Simulation summary

Q: What does DFT-LDA give for the (10-10) intermetallic La6In2Al surface in P-62m, No. 189 (21.9 Å thick) (remark: doubtful: it includes the strain energy of another functional's geometry)?
A: The surface energy σ is 0.95 J/m².

Task: estimate the GGA-PBEsol result for a Sb-on-Te substitution in a sheet of TaWS3Te (substituted fraction x = 1/6) (remark: doubtful).
Answer: work function 5.66 eV

Q: What does GGA-PBEsol give for a (010) slab of gallium titanium oxide Ga2Ti2O7 in P2_1/c, No. 14 (4.9 Å thick)?
A: The surface energy σ is 0.79 J/m².

Task: estimate the HSE result for intermetallic CaMgAg5 in I-4m2, No. 119.
Answer: density of states N(E) averaged over approximately EF ± 0.4 eV 0.323 states/eV per atom